Calculated properties

With a mean-field microkinetic model on optB88-vdW//rev-vdW-DF2 (worse than guessing on published processes), we obtain for thermal ALD of W on W(110) from W(CO)6, then O2, then H2 (doses: 10 Pa for 2 s then 100 Pa for 10 s then 100 Pa for 10 s, with 5 s purges) (remark: this model missed its lab check; the model has no sink for the precursor's carbon, so any that stays limits growth; saturation is unsure, as dense layers rebuild the surface; self-limited growth) a net W growth per cycle (300 °C) of 2.7 atoms/nm².